DFT results

PET-OMat-S (machine-learned potential) gives BaSrCa₆Se₈ (Imm2, orthorhombic) a bulk elastic modulus of 44 GPa. DFT (PBEsol) predicts that an Inᵢ⁰ center in In₆P₂AsSb₃ (Pmm2, orthorhombic) (24 atoms per supercell, pure elements as reference) (remark: doubtful) has a formation enthalpy of 1.43 eV. hybrid DFT (HSE06) gives the (110) surface of Mg3Gd (Fm-3m) (7.7 Å film) (remark: not the ground state) a theoretical E_gap of 0.00 eV. hybrid DFT (HSE06) predicts that a (001)-cut slab of ordered Sc₀.₅Al₀.₅N (film thickness ~8 Å, {100}-oriented with respect to the parent cubic axes, Y in place of the outermost Sc) has a theoretical E_gap of 0.26 eV. optB88-vdW predicts that Ca₂HFBr₂ (P4̄m2, tetragonal) has a bulk elastic modulus of 30 GPa. DFT (PBEsol) predicts that the Sr₃Al₂Ge₂(010) surface (Immm, orthorhombic) (12.0 Å thick film) has an electronic DOS in a window of about ±0.2 eV centered on the Fermi energy of 0.454 states/eV per atom. r²SCAN+D3(BJ)+SOC gives a neutral Ru vacancy in RuRh5Pd2 (I4/mmm) (32-atom cell, from the pure elements) (remark: doubtful: it includes the strain energy of another functional's geometry) a formation enthalpy of 1.99 eV. rev-vdW-DF2 predicts that a v_Al⁰ center in Y₃AuAl₃Si₂ (P31m, trigonal) (54 atoms per supercell) has an electronic DOS in a window of about ±0.4 eV centered on the Fermi energy of 0.438 states/eV per atom. DFT (PBEsol) gives the Hf₂TiSiC₄(112̄0) surface (P3m1, trigonal) (6.8 Å thick film) an ionization energy of 3.59 eV. PET-MAD-S 1.6 (machine-learned potential) gives Pd₄Cu₃In₂ (C2/m, monoclinic) a ΔEf of -0.34 eV/atom. HISS gives the NaSO₄(001) surface (P1̄, triclinic) (11.5 Å thick film) an ionization energy of 9.42 eV. DFT (PBEsol) predicts that the Y₃Au₂Ga(110) surface (P4/mmm, tetragonal) (7.5 Å thick film) has a surface energy σ of 1.15 J m-2.